sapphire (aluminum oxide), V_Al–Hf_Al complex, most stable configuration of each charge state / HSE06 (remark: the supercell may bias an open shell's anisotropy; not checked against measurements) / biaxial strain coefficient of the formation energy, (001) plane, tensile strain positive, charge state q = 0 -223 meV/% / strain derivative of the defect formation energy for uniaxial stress along [100] (tensile strain positive), charge state 0, minimum over defect orientations -113 meV/% / strain derivative of the defect formation energy for uniaxial stress along [100] (tensile strain positive), charge state 0, maximum over defect orientations -30 meV/%